When AlB2-type erbium disilicide (ε_[0001] = +2%, uniaxial) is calculated with WC, the net magnetic moment is 0.79 μB/atom. We ran DFT-PBE on an isolated sheet of VNbS4 (-2% uniaxial strain along the shortest lattice vector) and found that its net magnetic moment is 0.29 μB/atom. We ran DFT (LDA) on W5Co [Cmmm] (at 5 GPa) and found that its net magnetic moment is 0.21 μB/atom. We ran DFT-PBE on RuFe6 [C2/m, no. 12] and found that its net magnetic moment is 2.06 μB/atom. We ran BLYP on MoV3O8 [C2/m] and found that its net magnetic moment is 0.39 μB/atom. When V3Mn3Sn2 [Amm2] (+0.8% biaxial strain in the (001) plane) is calculated with DFT (LDA) (remark: doubtful), the net magnetic moment is 0.41 μB/atom. We ran DFT-PBE on ordered Ge0.5Sn0.5V2C2 [Imm2, no. 44] and found that its net magnetic moment is 0.24 μB/atom. When TiVO4 [I-4m2] (started as I-4m2) is calculated with PBEsol+U, the net magnetic moment is 0.17 μB/atom.